DFT results

| Formula | Symmetry | Theory | Shear modulus [GPa] | Elastic modulus (E) [GPa] |
|---|---|---|---|---|
| Ti2AgO | #164 | DFT-r2SCAN | 61 | 161 |
| Na26YNb7O32 | #1 | DFT-r2SCAN | 34 | 88 |
| In2Se3 | #164 | r2SCAN+rVV10 | 18 | 46 |
| Na2La2Ag(BO3)3 | Ima2 | DFT-r2SCAN | 36 | 94 |
| CoBe12 | #139 | DFT-r2SCAN | 120 | 277 |
| TiV9O25 | #1 | r2SCAN+U | 27 | 62 |
| Sc2AsP | #227 | DFT-r2SCAN | 65 | 159 |
| K2Au3Te3 | #43 | DFT-r2SCAN | 10 | 29 |
| CaAu3Si | #129 | DFT-r2SCAN | 23 | 65 |
| PrOI | #129 | DFT-r2SCAN | 17 | 42 |
| AcInTe | P4/nmm | DFT-PBEsol | 18 | 48 |
| Sr2MgCdSb2Te | R3m | r2SCAN+rVV10 | 26 | 64 |
| Rh3SbTe2 | Cmcm | r2SCAN+rVV10 | 49 | 132 |
| Ba4Cu5Ag | #38 | DFT-r2SCAN | 12 | 29 |
| Zn3SiAs2S2 | #115 | DFT-r2SCAN | 41 | 105 |
| Ba3RuO6 | #14 | r2SCAN+rVV10 | 20 | 57 |